Within DFT-r2SCAN, Bi2WO6 (C2/m, monoclinic) is found to have a CBM effective mass of 2.25 m_0.
Rb2TaNbO6 (Imm2) was studied in mBEEF, where its CBM effective mass equals 0.60 m_0.
CTl4Cl6O (R3m) was studied in DFT (LDA) (remark: doubtful), where its CBM effective mass equals 0.88 m_0.
C7H8O2Te (P-1, triclinic) was studied in HSE06+D3(BJ), where its CBM effective mass equals 2.15 m_0.
C18H16Cl2N4O2Se2 (P-1) was studied in rVV10, where its CBM effective mass equals 2.21 m_0.
Within DFT-PBEsol, ZnGaAlSe2TeS (P1, triclinic) is found to have a CBM effective mass of 0.17 m_0.
CuFeCl3Br (P1, triclinic) was studied in DFT-HSE06 (remark: doubtful), where its CBM effective mass equals 7.31 m_0.
MgCdZn2S4 (I-42m) (+2.25% biaxial strain in the (001) plane) was studied in DFT-r2SCAN, where its CBM effective mass equals 0.21 m_0.
Lu2CCl2 (R-3m) (-1% uniaxial strain along [1-100]) was studied in r²SCAN+D3(BJ) (remark: doubtful), where its CBM effective mass equals 0.49 m_0.
Within r²SCAN+D3(BJ), HfZr2S5Te (P1, triclinic) (+1% isotropic strain within the (001) plane) (remark: doubtful) is found to have a CBM effective mass of 0.69 m_0.
C6H3Cl3 (C2/c) (at 3 GPa) was studied in r²SCAN+D3(BJ), where its CBM effective mass equals 2.39 m_0.
AlHfTaO6 (P42nm, tetragonal) (fixed AlGeTaO6 cell) was studied in DFT-r2SCAN, where its CBM effective mass equals 1.04 m_0.
Within DFT-PBEsol, Mg2Zn4SeTe5 (P3m1, trigonal) is found to have a CBM effective mass of 0.13 m_0.
Within DFT-r2SCAN, Mg2CdZnTe4 (Cm, monoclinic) (-1.5% strain applied along the [001] axis) is found to have a CBM effective mass of 0.17 m_0.
Mg3N2 (P-3m1) (-3% biaxial strain in the (11-20) plane) was studied in TM, where its CBM effective mass equals 0.19 m_0.
C14H4Br10 (P-1, triclinic) was studied in r²SCAN+D3(BJ), where its CBM effective mass equals 0.67 m_0.
Within DFT-r2SCAN, Sr3In4O9 (R32, rhombohedral) is found to have a CBM effective mass of 0.31 m_0.
Within r²SCAN+rVV10, CdTiN2 (P3m1) is found to have a CBM effective mass of 0.30 m_0.
BaAl2O4 (P6322, hexagonal) (+1.2% isotropic strain within the (0001) plane) was studied in DFT-r2SCAN, where its CBM effective mass equals 0.46 m_0.
Within DFT-HSE06, Mg3SSe2 (P3m1, trigonal) is found to have a CBM effective mass of 0.23 m_0.
Li2ZnGeSe4 (Pmn21, orthorhombic) was studied in DFT-r2SCAN, where its CBM effective mass equals 0.24 m_0.
Within DFT-r2SCAN, BaNa2GeSSe3 (Cm, monoclinic) (-1% isotropic strain within the (001) plane) is found to have a CBM effective mass of 0.49 m_0.
BaSe2Te (P-421m, tetragonal) was studied in TASK, where its CBM effective mass equals 0.68 m_0.
CsGeSb (P63mc) was studied in TPSS, where its CBM effective mass equals 0.63 m_0.
CdMn2O4 (Imma, orthorhombic) was studied in HSE03, where its CBM effective mass equals 0.59 m_0.
Within DFT-r2SCAN, SrCaBi4O8 (Cm) is found to have a CBM effective mass of 0.46 m_0.
Cu3TaS3Te (R3m, rhombohedral) (+2% strain applied along the [1-100] axis) was studied in DFT-HSE06, where its CBM effective mass equals 1.07 m_0.
S (C2/c, monoclinic) (under 8 GPa) was studied in rev-vdW-DF2, where its CBM effective mass equals 0.55 m_0.
Within rVV10, C7H13ClN2O5 (P21/c, monoclinic) (applied [001]–[010] shear of +3.6%) is found to have a CBM effective mass of 3.64 m_0.
Sc4In3N7 (I4/mmm, tetragonal) (under 3 GPa) was studied in DFT (LDA), where its CBM effective mass equals 0.28 m_0.
C6H3F3 (C2/c, monoclinic) was studied in r²SCAN+D3(BJ)+SOC, where its CBM effective mass equals 3.04 m_0.
Na2SnCl4 (Cmmm, orthorhombic) (fixed Na2SnBr4 cell) was studied in DFT-PBEsol (remark: doubtful), where its CBM effective mass equals 0.77 m_0.